Zr3Nb2MnGe3(0 0 1) slab [Pmmn]; r2SCAN; E_vac − E_F: 3.16 eV
Tm2CuAl [P4/mmm], (110) surface; r2SCAN; E_vac − E_F: 3.58 eV